Calculated properties

- WSSe, P substituting for S in a sheet, 1 in 12: revTPSS total magnetic moment per cell 0.998 μB, maximum spin magnetic moment on a single atom 0.165 μB
- WMoS2Se2 (P3m1), Bi substituting for Se (site 1 of 4), 1 in 12: r²SCAN+rVV10 (remark: doubtful: the moment doesn't fit the electron count, so bands are partly filled on this k-mesh) total magnetic moment per cell 0.528 μB, maximum spin magnetic moment on a single atom 0.116 μB
- tetragonal Na4BaS2I2 (P4/mmm, No. 123), tellurium incorporated on the iodine sublattice (4-fold site), 12.5% Te doping: PBEsol total magnetic moment per cell 0.986 μB, maximum spin magnetic moment on a single atom 0.163 μB
- wurtzite AlP, lead incorporated on the aluminum sublattice, site fraction 1/18: optB86b-vdW+U (remark: doubtful) total magnetic moment per cell 0.004 μB, maximum spin magnetic moment on a single atom 0.000 μB
- trigonal WMoSeTe3 (P3m1, No. 156), neutral molybdenum-site vacancy, 24 atoms/cell: rev-vdW-DF2 (remark: doubtful: the moment doesn't fit the electron count, so bands are partly filled on this k-mesh) total magnetic moment per cell 1.12 μB, maximum spin magnetic moment on a single atom 0.182 μB
- GeSi2N4 (R3m), C substituting for N (site 3 of 4), 1 in 16: MS2 (remark: doubtful) total magnetic moment per cell 0.375 μB, maximum spin magnetic moment on a single atom 0.125 μB
- rhombohedral MgGeO3 (R32, No. 155), neutral germanium-site vacancy, 40 atoms/cell: PBE total magnetic moment per cell 4 μB, maximum spin magnetic moment on a single atom 0.466 μB
- trigonal MgZn2O3 (P3m1, No. 156), neutral zinc-site vacancy (site 2 of 4), 36 atoms/cell: revPBE (remark: doubtful: the moment doesn't fit the electron count, so bands are partly filled on this k-mesh) total magnetic moment per cell 1.75 μB, maximum spin magnetic moment on a single atom 0.252 μB